Calculations on TlCuSn2S4 (space group Cmcm) with r2SCAN meta-GGA yield a states at the Fermi level per eV per atom of its element (Tl 6s) of 0.002, a states at the Fermi level per eV per atom of its element (Tl 6p) of 0.015, a states at the Fermi level per eV per atom of its element (Cu 3d) of 0.043, a states at the Fermi level per eV per atom of its element (Sn 5s) of 0.074, a states at the Fermi level per eV per atom of its element (Sn 5p) of 0.025 and a states at the Fermi level per eV per atom of its element (S 3p) of 0.071.
Calculations on Co₂RhV (space group P4/mmm) with r2SCAN meta-GGA yield a field gradient Vzz (V) of 0.65 ×10²¹ V/m², a field gradient's asymmetry (V) of 0.00, a quadrupole coupling size (V) of 0.821 MHz, a highest NQR line (V) of 0.176 MHz, a field gradient Vzz (Co) of 4.00 ×10²¹ V/m² and a field gradient's asymmetry (Co) of 0.02.
Calculations on Ba₃P₄Sn₂ (space group P2₁/c) with r2SCAN+rVV10 yield an elastic constant (C44) of 37.1 GPa, an elastic constant (C55) of 35.3 GPa, an elastic constant (C66) of 26.4 GPa, an elastic constant (C15) of -12.2 GPa, an elastic constant (C25) of 11.4 GPa and an elastic constant (C35) of -2.0 GPa.
Calculations on TaNb2Si2 (space group P4/mbm) with r2SCAN meta-GGA yield a quadrupole coupling size (Nb) of 20.1 MHz, a highest NQR line (Nb) of 3.33 MHz, a field gradient Vzz (Si) of 1.56 ×10²¹ V/m² and a field gradient's asymmetry (Si) of 0.91.